Calculated properties

Task: estimate the hybrid DFT (HSE06) result for a neutral phosphorus-on-indium antisite defect (site 3 of 4) in In4Ga3P6As in Cm, No. 8 (cell size N_atoms = 28).
Answer: computed maximum gap around the Fermi energy 0.549 eV and computed E_gap (HOMO-LUMO) 0.481 eV

Q: What does DFT (PBEsol) give for a neutral vacant silicon site in SrCaSi in Pnma, No. 62 (cell size N_atoms = 24)?
A: The computed maximum gap around the Fermi energy is 0.324 eV and the computed E_gap (HOMO-LUMO) is 0.000 eV.

Q: What does DFT (r2SCAN) give for nitrogen substituting for oxygen (site 3 of 4) in HfSn3O8 in P2/m, No. 10 (N doping level: 12.5%)?
A: The computed maximum gap around the Fermi energy is 1.391 eV and the computed E_gap (HOMO-LUMO) is 1.391 eV.

Q: What does hybrid DFT (HSE06) give for antimony substituting for sulfur in HfSSe in P-3m1, No. 164 (1 out of 8)?
A: The computed maximum gap around the Fermi energy is 0.282 eV and the computed E_gap (HOMO-LUMO) is 0.000 eV.

Task: estimate the HSE06@PBE result for Zn2HfSnO6 in R3.
Answer: computed maximum gap around the Fermi energy 4.265 eV and computed E_gap (HOMO-LUMO) 4.265 eV

Task: estimate the HSE06@PBE result for indium substituting for gallium (site 3 of 5) in Ga5PAs4 in Cm, No. 8 (1 out of 15).
Answer: computed maximum gap around the Fermi energy 1.360 eV and computed E_gap (HOMO-LUMO) 1.360 eV
Experiment gives GaP0.2As0.8 (alloy, F-43m) a band gap of 1.67 eV (polycrystal, 1e+17 carriers per cm³, 300 K, direct, electroreflectance).

Task: estimate the HSE06@PBE result for Ge5Si9 in R3m (remark: doubtful).
Answer: computed maximum gap around the Fermi energy 0.981 eV and computed E_gap (HOMO-LUMO) 0.981 eV

Task: estimate the DFT (PBE) result for a neutral C interstitial in C in Fd-3m (32-atom cell).
Answer: computed maximum gap around the Fermi energy 0.984 eV
In the lab, undoped C (diamond, Fd-3m) shows a band gap of 5.48 eV (0 K).